Simulation summary

At the r2SCAN meta-GGA level, GaNiPt2 in I4/mmm, tetragonal (remark: the magnetic order is undecided) shows a net spin moment of 0.00 μ_B/atom.

At the r2SCAN meta-GGA level, BeB2N2 in R-3m, rhombohedral shows a net spin moment of 0.00 μ_B/atom.

According to r2SCAN meta-GGA, Cu7O6 in P2/m, monoclinic has a net spin moment of 0.00 μ_B/atom.

At the r2SCAN meta-GGA level, Sc3B in Cmcm, orthorhombic (remark: the magnetic order is undecided) shows a net spin moment of 0.25 μ_B/atom.

At the r2SCAN meta-GGA level, Rb4MoS5 in P21 shows a net spin moment of 0.00 μ_B/atom.

At the r2SCAN meta-GGA level, GaPt3Ru3 in P4/nmm, tetragonal (remark: the magnetic order is undecided) shows a net spin moment of 0.00 μ_B/atom.

According to LAK, Na2Rb3SiP3 in P2_1/c, monoclinic has a net spin moment of 0.00 μ_B/atom.

According to r2SCAN meta-GGA, AlPO4 in R3m, rhombohedral has a net spin moment of 0.00 μ_B/atom.

At the r2SCAN+rVV10 level, ZrScAg3Te5 in Pm, monoclinic shows a net spin moment of 0.00 μ_B/atom.

At the r2SCAN meta-GGA level, Co5Y4NaC5 in P4_2/m, tetragonal shows a net spin moment of 0.00 μ_B/atom.

At the r2SCAN meta-GGA level, Ni4Mn2Ba3As6 in I4/mmm, tetragonal shows a net spin moment of 0.00 μ_B/atom.

At the r2SCAN+U level, NiAu2ZrO4 in C2/m shows a net spin moment of 0.00 μ_B/atom.

At the r2SCAN+rVV10 level, GaSiBO5 in P2_1/c, monoclinic shows a net spin moment of 0.00 μ_B/atom.

At the r2SCAN+rVV10 level, 3R-CaGe2 in R-3m shows a net spin moment of 0.00 μ_B/atom.

According to r2SCAN meta-GGA, CoGd in I4_1/amd, tetragonal has a net spin moment of 3.33 μ_B/atom.

According to r2SCAN meta-GGA, Pd16Co2Ge9 in Amm2, orthorhombic (remark: the magnetic order is undecided) has a net spin moment of 0.15 μ_B/atom.